First-principles data

* Li3Pt3Ca5Sr (space group Cm): r2SCAN lattice constant a 7.406 Å, lattice constant b 12.84 Å, lattice constant c 7.602 Å, density 4.347 g/cm³, mean distance to the nearest neighbour 2.766 Å, β of the conventional cell 109.1 °
* Sn4CuAuPd2 (space group P-3m1): PBEsol energy of formation -0.36 eV per atom
* Cd2Ni3Y3N2 (space group R-3m): PBEsol energy of formation -0.42 eV per atom
* Se2F (space group C2/m): rev-vdW-DF2 (remark: doubtful: the gap is so narrow that the bands may be crossed or inverted) computed band gap 0.11 eV